Simulation summary

Compound & Case & Functional & Remark & Reaction energy for dissociation at 0 K [eV] \\
\hline
the gas-phase dissociation BaS⁻ → Ba + S⁻ & - & ωB97M-V//ωB97X-D3(BJ) & not checked against measurements & 2.97 \\
gas-phase dissociation SiF(OMe)2⁺ → SiF(OMe)⁺ + OCH3 & - & ωB97M-V//ωB97X-D3(BJ) & not checked against measurements & 5.37 \\
gas-phase dissociation (CH2SiH3)2⁺ → CH2SiH3⁺ (rearranged) + CH2SiH3 & parent molecule: 1,4-disilabutane & ωB97M-V//ωB97X-D3(BJ) & not checked against measurements & 1.30 \\
the gas-phase dissociation TiClI⁺ → TiI + Cl⁺ & - & ωB97M-V//ωB97X-D3(BJ) & not checked against measurements & 9.91 \\
the gas-phase dissociation AsCl2Br⁻ → AsClBr + Cl⁻ & - & ωB97M-V//ωB97X-D3(BJ) & not checked against measurements & 1.42 \\
gas-phase dissociation InMe2(OtBu)⁻ → InMe2 + OtBu⁻ & - & ωB97M-V//ωB97X-D3(BJ) & not checked against measurements & 2.22 \\
the gas-phase dissociation WCl5(AsH3)⁻ → WCl4(AsH3)⁻ + Cl & - & ωB97M-V//ωB97X-D3(BJ) & not checked against measurements; far from the other functionals & 3.77 \\
gas-phase dissociation MoCl3(NEt2)⁻ → MoCl2(NEt2)⁻ + Cl & - & ωB97M-V//ωB97X-D3(BJ) & not checked against measurements & 4.28 \\
gas-phase dissociation Ge(OH)(Me-amd)⁻ (rearranged) → Ge(OH) + Me-amd⁻ & Me-amd: N,N'-dimethylacetamidinato & ωB97M-V//ωB97X-D3(BJ) & not checked against measurements & 1.97 \\
gas-phase dissociation Ru(EtCp)Me(CO)⁺ → RuMe(CO)⁺ + EtCp & - & ωB97M-V//ωB97X-D3(BJ) & not checked against measurements & 4.17 \\
unimolecular decomposition of the free WHCl4 cation to Cl + WHCl3⁺ & - & ωB97M-V//ωB97X-D3(BJ) & not checked against measurements & 2.81 \\
the gas-phase dissociation CCl2I2⁺ (rearranged) → CCl2I⁺ + I & - & ωB97M-V//ωB97X-D3(BJ) & not checked against measurements & 0.10 \\
gas-phase dissociation HfPhCl3⁻ → HfCl3 + Ph⁻ & - & ωB97M-V//ωB97X-D3(BJ) & not checked against measurements & 3.71 \\
gas-phase dissociation Ru(OMe)2⁻ → Ru(OMe)⁻ + OCH3 & - & ωB97M-V//ωB97X-D3(BJ) & not checked against measurements; a ground state's spin is unsure & 4.02 \\
Cl⁺ elimination from SiCl3(NiPr2)⁺ in vacuum to yield SiCl2(NiPr2) & - & ωB97M-V//ωB97X-D3(BJ) & not checked against measurements & 9.61 \\
gas-phase dissociation HNsBu2⁺ → CH3CH2CHNHCH(CH3)CH2CH3⁺ + CH3 & parent molecule: di-sec-butylamine & ωB97M-V//ωB97X-D3(BJ) & not checked against measurements & 0.73 \\